formula  symmetry  method  volume [Å³ per atom]
Zr4AuAsO2  P-6m2  DFT-PBEsol  16